First-principles data

Crystal; Space group; Case; Functional; Remark; Result
CaScSb; P4/nmm, #129; -; r²SCAN; doubtful; "phonon-limited basal-plane resistivity at 300 K 86.13 μΩ·cm; ρc (phonon-limited, 300 K) 90.50 μΩ·cm; electron-phonon interaction constant lambda 0.298; electron MFP at 300 K 5.152 nm"
Cr3Ga; Fm-3m; -; LDA; -; "N(E) within ~0.2 eV of EF 0.423 states/eV per atom; ⟨vF⟩ 2.450 10⁵ m/s; spin polarization P close to the Fermi level -20.22 %; largest atomic spin magnetic moment 2.193 μ_B"
CdSb2; I4_122, #98; -; MACE-MPA-0 (machine-learned potential); -; "G_VRH 10.69 GPa; polycrystalline Young's modulus (Hill) 28.39 GPa; C11 31.38 GPa; C12 23.65 GPa; C13 24.32 GPa; C33 44.83 GPa"
stannite Cu2ZnGeS4; -; (001) biaxial strain, ε = -0.5%; GGA-PBEsol; -; V/N 18.1 Å³ per atom
4H-SnS2; -; +0.75% [1-100]/[11-20] shear strain; r2SCAN+D3(BJ); -; "energy difference ΔE with respect to the unstrained lattice 0.203 meV atom⁻¹; shear component of the stress tensor 0.372 GPa"
Hf2SnS4Se2; P-3m1; -; vdW-DF; -; E_form -1.36 eV per atom
TiAgZn2; Fm-3m, #225; -; HSE; -; E_form -0.02 eV per atom
Sc2FeRuIn2; Amm2; +1.2% uniaxial strain along [100]; SOGGA; -; "energy difference ΔE with respect to the unstrained lattice 1.296 meV atom⁻¹; uniaxial tensile stress (negative in compression) 2.035 GPa"
RbScO2; I-42d; -; evGW0@PBEsol; -; calculated direct gap Eg,dir 5.308 eV
Co3Cu; P4/mmm, #123; -; vdW-DF; -; "N(E) within ~0.2 eV of EF 1.099 states/eV per atom; ⟨vF⟩ 2.813 10⁵ m/s; spin polarization P close to the Fermi level -72.56 %; largest atomic spin magnetic moment 1.603 μ_B"
La3Y3Bi3Te2Se; Cm, #8; pressurized to 1 GPa; HSE; -; V/N 31.1 Å³ per atom
FrRb2Ag3Sb2; R-3m, #166; -; MS2; -; effective mass of electrons 0.30 m_0
Mg3Nb2O8; C2/m, #12; under uniaxial strain of -4.5% in the [001] direction; GGA-PBEsol; without LO-TO splitting; highest-frequency Γ mode without LO–TO splitting 848 cm-1
Cs2Zn3Zr2S8; P-1, #2; -; DD-PBE0; -; calculated direct gap Eg,dir 3.300 eV
In4As3Bi; P-43m, #215; -; GFN1-xTB (tight binding); without LO-TO splitting; highest-frequency Γ mode without LO–TO splitting 200 cm-1
YPd5Si; P4/mmm; -; OFR2; -; calculated bandgap 0.00 eV
NiCu2Zn3; P4/mmm; -; GGA-PBEsol; -; "N(E) within ~0.2 eV of EF 0.357 states/eV per atom; free-carrier plasma energy in the c direction 8.373 eV; directionally averaged resistivity–mean free path product 8.227 10⁻¹⁶ Ω m²; in-plane ρλ product 8.558 10⁻¹⁶ Ω m²; bulk resistivity × MFP, c direction 7.637 10⁻¹⁶ Ω m²"
CsKPdICl3; Pm, #6; -; GGA-PBEsol; doubtful; "average high-frequency dielectric constant 3.135; long-wavelength index of refraction (isotropic average) 1.771"
B4PAs2Sb; Pmm2, #25; (100) biaxial strain, ε = -0.5%; SCAN+rVV10; -; V/N 14.0 Å³ per atom
CaSnN2; I-42d; -; LDA; -; effective mass of electrons 0.27 m_0
SrBaNI; P-3m1, #164; -; vdW-DF-cx; -; bulk modulus B0 48 GPa
ZnTi5; P-6m2, #187; -; GGA-PBEsol; -; E_form 0.00 eV per atom
Ru4PdSi5; P4/mmm, #123; -; PET-MAD-S 1.6 (machine-learned potential); -; "G_VRH 81.11 GPa; polycrystalline Young's modulus (Hill) 215.4 GPa; C11 344.7 GPa; C12 108.1 GPa; C13 172.0 GPa; C33 280.5 GPa"
Ag3Pd5Ni2; Pm, #6; -; SevenNet-0 (machine-learned potential); -; "G_VRH 35.87 GPa; polycrystalline Young's modulus (Hill) 98.97 GPa; frequency of the highest optical mode at Γ in the computed cell 209.1 cm-1; energy of mixing ΔE_mix (reference states: Pd4Ni and Ag4Ni, both in space group R-3m) -23.65 meV atom⁻¹; polycrystalline Poisson's ratio ν (Hill average) 0.380; speed of sound (longitudinal, polycrystalline) 4.181 km s⁻¹"
Pt2ZnGa2; P-3m1, #164; -; HISS; -; V/N 16.1 Å³ per atom
Al5N2PAs2; R3m, #160; -; PET-OMAD-S (machine-learned potential); -; "C44 35.54 GPa; polycrystalline Poisson's ratio ν (Hill average) 0.337; calculated Vickers hardness (empirical relation) 5.184 GPa; speed of sound (longitudinal, polycrystalline) 6.422 km s⁻¹; polycrystalline shear wave velocity 3.187 km s⁻¹; Debye temperature from elastic constants 415.1 K"
W2ZnO4; Fd-3m, #227; (111) biaxial strain, ε = -0.75%; PET-MAD-S 1.6 (machine-learned potential); -; "energy difference ΔE with respect to the unstrained lattice -0.056 meV atom⁻¹; mean in-plane normal stress in the tension-positive convention 0.018 GPa"
CsK2Ag3C6; C2/m, #12; -; WC; doubtful: it includes the strain energy of another functional's geometry; energy of mixing ΔE_mix (reference states: CsAgC2 and KAgC2, both in space group P4/mmm) 12.29 meV atom⁻¹
Y3Zr2N4; P-3m1; -; PET-OMAD-S (machine-learned potential); -; lowest ω_opt(Γ) (< 0 if imaginary) 58.65 cm-1
Ru4AlGe3; Im-3m; -; r²SCAN; -; V/N 13.4 Å³ per atom
Nb5As2P3; P-6m2, #187; -; r²SCAN; -; N(E) within ~0.2 eV of EF 0.210 states/eV per atom
antiperovskite La3InO; Pm-3m, #221; -; LDA; -; "N(E) within ~0.2 eV of EF 0.613 states/eV per atom; G_VRH 41.44 GPa; polycrystalline Young's modulus (Hill) 105.8 GPa; C11 146.2 GPa; C12 45.40 GPa; C44 36.35 GPa"